At the r2SCAN level, orthorhombic RuRhPtAl$_3$ (Amm2) ((001) biaxial strain, ε = +1.5%) shows a longest distance from Rh to its first shell of neighbours of 3.131 Å and a strain normal to the (001) plane of -1.201 %.
According to r2SCAN, orthorhombic Mg$_2$Rh$_3$In (Cmmm) has a longest distance from Rh to its first shell of neighbours of 2.726 Å.
At the r2SCAN level, Hf2NbRh6Zn3 (Immm) (-2.25% uniaxial strain along [010]) shows a longest distance from Rh to its first shell of neighbours of 3.182 Å and a mean transverse strain of 0.931 %.
According to PBEsol, B19 MoRh (uniaxial strain ∥ [010]: +2.4%) has a longest distance from Rh to its first shell of neighbours of 2.786 Å and a mean transverse strain of -0.535 %.
According to r2SCAN, orthorhombic Ru$_2$RhNiAl$_4$ (Pmm2) (uniaxial strain ∥ [100]: -2%) has a longest distance from Rh to its first shell of neighbours of 2.988 Å and a mean transverse strain of 0.550 %.
At the r2SCAN level, monoclinic TaCoRh (C2/m) ((001) biaxial strain, ε = -1.5%) shows a longest distance from Rh to its first shell of neighbours of 2.756 Å and a strain normal to the (001) plane of 1.366 %.
According to HSE06+D3, monoclinic rhodium(III) bromide (C2/m) (at 2 GPa) has a longest distance from Rh to its first shell of neighbours of 2.464 Å and a change in volume of -8.582 %.
According to r2SCAN, Ba4RhAsBrCl (P2/m) (+1% uniaxial strain along [010]) has a longest distance from Rh to its first shell of neighbours of 3.135 Å and a mean transverse strain of -0.303 %.